Computed values

| Compound | Theory | Remark | Activation barrier from the separately adsorbed reactants [eV] |
|---|---|---|---|
| reaction (MeCp)* + O* → cyclo[C(CH2)CHCHCHCH]* + OH* on Rh(211) | RPBE//rev-vdW-DF2 | - | 1.32 |
| reaction CH2C(O)CHC(O)CHO* + O* → CH2C(O)CHC(O)CO* + OH* on the Cu(111) surface | optB88-vdW//rev-vdW-DF2 | the same calculation in rev-vdW-DF2 missed its lab check | 0.87 |
| surface reaction H2O(ads) + Br(ads) → HBr(ads) + OH(ads) on Mo/N-terminated β-Mo2N(001) | rev-vdW-DF2 | this method missed its lab check; only an estimate, as no saddle converged; the top lies below the separated reactants or products | 1.42 |
| the reaction TiI2* + H* → TiI* + HI* on Al-terminated Al3Ti(110) | optB88-vdW//rev-vdW-DF2 | the same calculation in rev-vdW-DF2 missed its lab check; only an estimate, as no saddle converged | 2.02 |